First-principles data

We ran HSE06 on rhombohedral B4GaN3P2 [R3m] and found that its calculated Eg is 1.3 eV.

When orthorhombic Se3Sn4Te [Cmmm] ((010) plane strained biaxially by +2.4%) is calculated with mBEEF, the volume is 30 Å³ per atom.